Calculated properties

TiSiO4 (space group Imm2), (110) surface, 4.9 Å film by LAK (remark: doubtful: it includes the strain energy of another functional's geometry) → surface energy 1.42 J/m²
GaAl2P3 (space group P3m1), (11-20) surface, 3.8 Å film by PET-OMAD-S (machine-learned potential) → surface energy 0.81 J/m²
(11$\bar{2}$0) CuPt-type Ga$_2$AsSb surface, 10.4 Å thin film by DFT (PBE) (remark: doubtful: it includes the strain energy of another functional's geometry) → surface energy 0.45 J/m²
(11$\bar{2}$0) ZnHgSSe surface (space group #160), 8.3 Å thin film by DFT-LDA → surface energy 0.49 J/m²
(0001) Mo$_3$NaSe$_3$ surface (space group #176), 4.5 Å thin film by DFT (PBE) → surface energy 0.89 J/m²
(11$\bar{2}$0) TiMgB$_4$ surface (space group #191), 7.5 Å thin film by PET-MAD-S 1.6 (machine-learned potential) → surface energy 3.25 J/m²
(101) NiRu surface (space group #123), 10.6 Å thin film by DFT (PBE) → surface energy 2.02 J/m²
FeIr3 (space group Pm-3m), (111) surface, 8.7 Å film by revPBE (remark: doubtful: it includes the strain energy of another functional's geometry) → surface energy 2.13 J/m²
(11$\bar{2}$0) NaKI$_2$ surface (space group #166), 9.4 Å thin film by DFT (PBE) (remark: doubtful: it includes the strain energy of another functional's geometry) → surface energy 0.15 J/m²
(110) Mg$_2$SSe surface (space group #123), 13.3 Å thin film by DFT (PBEsol) → surface energy 0.41 J/m²
(001) Al$_2$NiCo surface (space group #4), 9.1 Å thin film by MACE-MPA-0 (machine-learned potential) → surface energy 2.48 J/m²
(001) B19 IrW surface, 14.6 Å thin film by optB86b-vdW (remark: doubtful: it includes the strain energy of another functional's geometry) → surface energy 2.90 J/m²
(11$\bar{2}$0) AlCuAg surface (space group #156), 7.0 Å thin film by DFT (PBEsol) → surface energy 1.21 J/m²
(100) tetragonal germanium(IV) oxide surface, 8.9 Å thin film by PET-OMat-S (machine-learned potential) → surface energy 0.83 J/m²
(11$\bar{2}$0) ScInN$_2$ surface (space group #156), 7.1 Å thin film by PET-OMAD-S (machine-learned potential) → surface energy 1.51 J/m²
(0001) In$_2$Pt$_3$ surface (space group #194), 20.6 Å thin film by DFT (PBEsol) → surface energy 1.20 J/m²
(001) rocksalt lanthanum monoarsenide surface (space group #225), 9.3 Å thin film by DFT (PBE) → surface energy 0.56 J/m²
(110) NbTiSi$_4$ surface (space group #22), 6.3 Å thin film by rev-vdW-DF2 (remark: doubtful: it includes the strain energy of another functional's geometry) → surface energy 2.60 J/m²
(11$\bar{2}$0) α-lithium metagallate surface, 4.3 Å thin film by DFT-LDA → surface energy 1.98 J/m²
(10$\bar{1}$0) hexagonal zinc telluride surface (space group #186), 15.1 Å thin film by PET-OMAD-S (machine-learned potential) → surface energy 0.28 J/m²; vs experiment: ZnTe (F-43m): surface energy 0.56 J/m² ((110) face, fracture energy, fracture experiments)
(11$\bar{2}$0) Bi$_2$Mg$_2$Ca surface (space group #164), 4.7 Å thin film by PET-MAD-S 1.6 (machine-learned potential) → surface energy 0.54 J/m²
(110) NiPdFeMn surface (space group #99), 3.8 Å thin film by PW91 (remark: doubtful: it includes the strain energy of another functional's geometry) → surface energy 1.88 J/m²
(11$\bar{2}$0) ZrSiC$_2$ surface (space group #156), 5.0 Å thin film by r²SCAN+SOC (remark: doubtful: it includes the strain energy of another functional's geometry) → surface energy 1.72 J/m²
(11$\bar{2}$0) Al$_2$AsBi surface (space group #156), 4.2 Å thin film by DFT (PBE) (remark: doubtful: it includes the strain energy of another functional's geometry) → surface energy 0.37 J/m²
(010) CdAs surface (space group #61), 7.8 Å thin film by PET-OMat-S (machine-learned potential) → surface energy 0.43 J/m²
MoPb2 (space group P6222), (0001) surface, 7.6 Å film by DFT (PBE) (remark: doubtful: it includes the strain energy of another functional's geometry) → surface energy 0.65 J/m²
TiMoC (space group P3m1), (11-20) surface, 7.5 Å film by DFT (PBEsol) (remark: doubtful: it includes the strain energy of another functional's geometry) → surface energy 3.26 J/m²
Sc4AlN5 (space group Immm), (010) surface, 4.4 Å film by r2SCAN meta-GGA → surface energy 1.22 J/m²
(11$\bar{2}$0) trimagnesium diphosphide surface (space group #164), 12.4 Å thin film by DFT (PBE) (remark: doubtful: it includes the strain energy of another functional's geometry) → surface energy 0.85 J/m²
(0001) C40 niobium disilicide surface (space group #180), 10.9 Å thin film by DFT (PBEsol) → surface energy 2.53 J/m²
(110) AlCu$_2$Ti surface (space group #99), 4.1 Å thin film by EAM (force field) → surface energy 1.34 J/m²
(11$\bar{2}$0) VTaC$_2$ surface (space group #166), 4.6 Å thin film by DFT (PBE) → surface energy 3.27 J/m²